First-principles data

wurtzite AlN with Sr on 4.17% of the cation sites and Si on 4.17% of the cation sites, stress-free, one quasi-random Al44Sr2Si2N48 cell by LDA → c-axis longitudinal acoustic velocity with piezoelectric stiffening 10.46 km/s
TiN(111) covered by a complete O layer continuing the N sublattice, with H on one third of the O atoms, butylphosphonic acid adsorbed, 0.93 nm² cell, gas at 10 Pa by transition-state theory on rev-vdW-DF2//r2SCAN+rVV10 (remark: not checked against measurements) → log10(equilibrium coverage) of the molecularly adsorbed species at 250 °C, as a fraction of sites and with reactions neglected -1.1
gas-phase dissociative ionization e⁻ + Zn(allyl)Me → Zn(allyl)⁺ + CH3 + 2 e⁻ by ωB97M-V//ωB97X-D3(BJ) (remark: not checked against measurements) → 0 K thermochemical limit for the reaction 10.08 eV
HCHO on the 2×1 Si(100) surface, each dimer half OH- and half H-terminated, with the OH ends all on one side of the row, coverage 0.85 per nm², reacted: its O on 1 Si, its C on 1 Si, inserted into a surface bond, and in the surface 1 Si-Si bond opened by rev-vdW-DF2//r2SCAN+rVV10 (remark: not checked against measurements; other products may be lower) → reactive adsorption energy from the gas (negative if exothermic) -1.85 eV
SiO2 on the polar faces of 4H-SiC, O atom (bonded to 2 Si at 1.61 to 1.67 Å with an angle of 118°; 1.7 Å from the defect's centre; 3.0 Å into the amorphous SiO2 from the interface at the Si face (0001) of 4H-SiC) at a Si dangling bond (backed by three O) (charge 0; spin moment 1 μB; 4.6 Å into the amorphous SiO2 from the interface at the Si face (0001) of 4H-SiC) in a stack by PBEsol ΔSCF on HSE06 geometries (remark: atoms' shifts narrowly missed their lab check; one small model of the interface) → initial-state term of the O 1s XPS chemical shift, measured from the mean peak position within the amorphous SiO$_2$ layer of the model without the defect 0.09 eV, O 1s CLS, screening part (ref. mean line inside defect-free a-SiO$_2$) -0.43 eV
AlN(0001) with 0.75 ML NH$_2$ and 0.25 ML NH$_3$ on the surface Al atoms, after the reaction N-H* + MoOCl$_4$ → N-MoOCl$_3$* + HCl, reaction MoOCl3* + H2 → MoHCl3(OH)*, 1.00 nm² cell, gas at 10 Pa by transition-state theory on rev-vdW-DF2//r2SCAN+rVV10 (remark: not checked against measurements; the polar slab has an unscreened field; the precursor's own reaction is doubtful; the reference surface relaxed to a lower form; with estimated vibrations) → log k (base 10, k in s⁻¹) for the surface reaction from the adsorbed state at 250 °C -8.6
a-HfO$_2$ slab with 6.7 surface OH per nm², reaction Si(nBu)(OH)3 → Si(nBu)(OH)2* + OH* (Si(nBu)(OH)3 = butyltrihydroxysilane), 1.19 nm² cell, gas at 10 Pa by transition-state theory on optB88-vdW//r2SCAN+rVV10 (remark: r2SCAN+rVV10 missed its lab check on sticking probabilities; one patch of a glass that a learned potential made; other bonds change too; the product can fall back, so it assumes a further step that takes 1 s; with estimated vibrations) → lg(r$_{net}$ / s⁻¹) per site, competing pathways excluded, T = 150 °C -8.9, lg(r$_{net}$ / s⁻¹) per site, competing pathways excluded, T = 250 °C -7.3, lg(r$_{net}$ / s⁻¹) per site, competing pathways excluded, T = 350 °C -7.5, lg(r$_{net}$ / s⁻¹) per site, competing pathways excluded, T = 450 °C -8.7
amorphous hydrogenated silicon carbide (a-SiC:H) containing 42 at.% hydrogen (Si$_{40}$C$_{44}$H$_{60}$ model), reaction Si-H + H2O → Si-OH + H2 of one molecule with one Si-H bond, at one 1.49 Å bond picked for a low transition state, with the attacked Si bonded to H at 1.49, C at 1.85, C at 1.93 and C at 1.97 Å, and the leaving H to 1 Si by r2SCAN+rVV10 (remark: not checked against measurements; the glass is a bond-switching model) → E(pre-reaction complex) − E(empty glass) − E(free molecule) -0.29 eV
LuOs2Si2 (I4/mmm), r2SCAN structure by HSE06 → ballistic-limit conductance per cross-sectional area, current crossing the (001) plane 0.668 ×10¹⁵ S/m², ballistic-limit conductance per cross-sectional area, current crossing the (100) plane 0.541 ×10¹⁵ S/m², ballistic-limit conductance per cross-sectional area, current crossing the (110) plane 0.502 ×10¹⁵ S/m², ballistic-limit conductance per cross-sectional area, current crossing the (101) plane 0.570 ×10¹⁵ S/m², ballistic-limit conductance per cross-sectional area, current crossing the (111) plane 0.514 ×10¹⁵ S/m²
anatase TiO$_2$ supercell of 16 formula units with 1 Ti replaced by Ca and 1 O vacancy, lowest arrangement found, stress-free, space group P1 by PBEsol (remark: not checked against measurements; functionals give different space groups) → lowest zone-centre optical mode frequency (47-atom cell, LO–TO splitting neglected) 34 cm⁻¹, frequency of the hardest optical Γ mode in the 47-atom cell with no LO-TO correction 911 cm⁻¹
reaction CHCHCHCHCHO* + O* → CHCHCCHCHO* + OH* on the Ru(0001) surface by harmonic transition-state theory on rev-vdW-DF2 (remark: this method missed its lab check on barriers) → base-10 logarithm of the per-site forward rate constant in s⁻¹ at 200 °C and unit coverages -1.1, base-10 logarithm of the per-site forward rate constant in s⁻¹ at 300 °C and unit coverages 1.4, base-10 logarithm of the per-site forward rate constant in s⁻¹ at 400 °C and unit coverages 3.2, log10 of the reverse rate constant in s⁻¹ at 300 °C, per site at unit coverages 4.3
bare Rh(111), reaction Br* + H* → HBr (ligand's removal by adsorbed hydrogen; following HBr → Br* + H*), 0.99 nm² cell by r2SCAN+rVV10 (remark: not checked against measurements; r2SCAN+rVV10's magnetism here may be an artefact) → energy change of reaction, final state = separated products 2.54 eV
bare W(110), inhibitor layer of octylphosphonic acid (bound by OctPO3H2 → PC8H18O3* + ½ H2), 1.48 nm² cell by r2SCAN+rVV10 (remark: this method missed its lab check on layers' densities and losses; its electronic state is in doubt) → mean reaction energy of the molecules added between 4.7 and 5.4 per nm² -2.39 eV, mean reaction energy of the molecules added between 5.4 and 6.1 per nm² -0.66 eV
uncovered monoclinic ZrO$_2$($\bar{1}$11), reaction MoO2Cl2 → MoO2Cl* + Cl* (dissociative adsorption), 1.33 nm² cell by r2SCAN+rVV10 → zero-point vibrational energy (ZPVE) correction to the adsorption energy of the reactant before it reacts 0.05 eV, zero-point vibrational energy (ZPVE) correction to the reaction energy of the product relative to the separated reactants 0.05 eV
freestanding (01$\bar{1}$2)-oriented α-Ga$_2$O$_3$ (corundum structure, R$\bar{3}$c) film 4 cation layers thick, indexed on a 5.0 × 5.0 × 13.4 Å cell, bare by LDA on r2SCAN+rVV10 geometries (remark: not checked against measurements) → specific surface energy (mean of both faces) 1.56 J/m², energy relative to the bulk β (C2/m) phase 641.1 meV per cation, energy of the crystal that it was cut from relative to the bulk β (C2/m) phase -6.1 meV per cation, size of the vacuum-level shift from one face to the other 0.00 eV
electron-induced dipolar dissociation of gaseous OsO$_2$F into O⁻ and OsOF⁺ by ωB97M-V//ωB97X-D3(BJ) (remark: not checked against measurements; a ground state's spin is unsure; spin-contaminated) → 0 K thermochemical limit for the reaction 13.93 eV